First-principles data

formula  space group  system  functional  remark  result
GaN  P63mc  ordered alloy with Ge on 1 of 8 Ga sites, wurtzite structure, neutral Ga7GeN8 cell of symmetry P3m1, in tension along [0001], other stresses relaxed  RPBE  not checked against measurements; earlier instabilities weren't tested  theoretical tensile strength, taken at the first true-stress peak 20.7 GPa; critical engineering strain εc at peak tensile stress 12.5 %; relative change in ideal tensile strength (ITS) compared with the undoped material -20.7 %
titanium(III) nitride  Fm3̄m, No. 225  ordered alloy with aluminum at a site fraction x = 1/8 on the titanium sublattice, neutral Ti7AlN8 cell of symmetry Fm-3m, in tension along [100], other stresses relaxed  r²SCAN  not checked against measurements; earlier instabilities weren't tested; the pure host has one before its peak  theoretical tensile strength, taken at the first true-stress peak 33.3 GPa; critical engineering strain εc at peak tensile stress 15 %; relative change in ideal tensile strength (ITS) compared with the undoped material -2.3 %
elemental silicon  Fd3̄m, No. 227  ordered alloy with nitrogen at a site fraction x = 1/16 on the silicon sublattice, electrically neutral R3m cell of Si₁₅N, tensile test along [111], fully relaxed apart from the imposed strain  HSE06 on r2SCAN geometries  not checked against measurements; the cell distorts with no load, and only one orientation of that was followed; earlier instabilities weren't tested  ideal tensile strength estimated at the r2SCAN peak strain 18.5 GPa
TiO2  I41/amd  anatase structure, in tension along [001], other stresses relaxed  PBEsol  the same calculation in r2SCAN missed its lab check; in r2SCAN an instability sets in before the peak  theoretical tensile strength, taken at the first true-stress peak 17.7 GPa
tantalum trialuminide  I4/mmm, No. 139  D022, uniaxial [100] tension under a fixed hydrostatic pressure of 4 GPa, all other stress components relaxed, stress and strain taken as increments from the hydrostatic state  r²SCAN  not checked against measurements; in r2SCAN an instability sets in before the peak  theoretical tensile strength, taken at the first true-stress peak 25.4 GPa; critical engineering strain εc at peak tensile stress 14.6 %
NbN  Fm-3m  under a constant hydrostatic tension of 2 GPa, in tension along [100], other stresses relaxed, stress and strain counted from the hydrostatic state  PBEsol  not checked against measurements; in r2SCAN the structure is unstable, or nearly so, even before it's strained; earlier instabilities weren't tested  theoretical tensile strength, taken at the first true-stress peak 30.4 GPa; critical engineering strain εc at peak tensile stress 12.5 %
Fe  Im-3m  in tension along [110], other stresses relaxed  r²SCAN  the same calculation in PBEsol missed its lab check; functionals differ widely for this metal; in PBEsol an instability sets in before the peak  theoretical tensile strength, taken at the first true-stress peak 36.4 GPa
fcc Ir Σ5(310)[001] STGB (Th on a host site at the boundary)  -  0.23 nm² of boundary per Th atom, tensile test along the boundary normal at T = 0 K, in-plane lattice constants held fixed, 44-site bicrystal, shortest in-plane dimension 3.9 Å, boundary separation 14 Å  PBEsol  not checked against measurements; usually a few % past an instability  ideal tensile strength σ_max (peak normal stress) 26.4 GPa